DFT results

According to HSE06, Na2InPuF8 in Pmmm has a calculated VBM–CBM gap of 2.7 eV. At the r²SCAN level, Pd2PtGa2 intermetallic in No. 36 shows a calculated VBM–CBM gap of 0.0 eV.